Within PET-OMAD-S (machine-learned potential), 4H-silver (space group P6₃/mmc, no. 194) is found to have a lowest ω_opt(Γ) (< 0 if imaginary) of 59.10 cm^-1.
yttrium tantalate (space group P2₁, no. 4) (applied [001]–[010] shear of +3.38%) was studied in PBEsol, where its orientationally averaged effective hole mass (harmonic average) equals 1.934 m_0, its strain energy equals 3.359 meV atom⁻¹ and its τ equals 2.710 GPa.
protactinium oxytribromide (space group C2/m, no. 12) (applied [100]–[010] shear of +1.2%) was studied in CHGNet 0.3.0+D3(BJ) (machine-learned potential), where its strain energy equals 0.026 meV atom⁻¹ and its τ equals 0.017 GPa.
Within r2SCAN, CoLi₆Cl₈ Suzuki phase is found to have a maximum local spin moment of 2.590 μB.
V₂AgSb₃ (space group P4̄m2, no. 115) (keeping the AgHf₂Sb₃ lattice) was studied in PBE, where its maximum local spin moment equals 1.287 μB.
Within PBEsol, NbVC₂ (space group P6̄m2, no. 187) (remark: without LO-TO splitting) is found to have a highest optical phonon frequency at Γ of 771 cm^-1.
Within PBE, a nanosheet of WTeSe (remark: doubtful) is found to have an electron affinity χ of 4.65 eV.
Within PBE+D4, Ga2NP (space group P3m1) (-4.5% biaxial strain in the (0001) plane, other dimensions held) is found to have an average DOS within approximately ±0.2 eV of the Fermi level of 0.089 states/eV per atom, a strain energy of 56.48 meV atom⁻¹ and a mean biaxial stress (tension positive) of -14.20 GPa.